Benchmark for MoPt3 (P4/mmm)

Lattice constant a
- calculated, r²SCAN: 2.75 Å
- calculated, PBEsol: 2.735 Å
- expt.: 3.897 Å

Lattice constant c
- calculated, r²SCAN: 8.014 Å
- calculated, PBEsol: 7.95 Å
- expt.: 3.936 Å